Calculated properties

PtNiIrAl3 (space group P4mm); r²SCAN; a-axis length: 2.943 Å; lattice parameter c: 9.152 Å; crystallographic density D_x: 11.04 g cm⁻³; average nearest-neighbor distance: 2.552 Å; Ir–neighbour distance averaged over the 14 closest atoms: 2.758 Å
SrCaRh4Sn4 (space group Cmmm), +3% strain applied along the [001] axis; HSE12s; calculated energy band gap: 0.00 eV
SrCdCu2As2 (space group P-3m1); PBEsol; crystallographic density D_x: 6.935 g cm⁻³; average nearest-neighbor distance: 2.613 Å; a-axis length: 4.170 Å; lattice parameter c: 7.583 Å; average of the 12 shortest interatomic distances from the Cd site: 2.896 Å
TiNiCuAl (space group F-43m), at a pressure of 12 GPa; r²SCAN; DOS within ~0.2 eV of E_F: 0.449 states/eV per atom; average v_F: 3.374 10⁵ m/s